DFT results

WC run on Ba₂CoZnO₂S₂ (space group P3m1) finished: volume = 20 Å³ per atom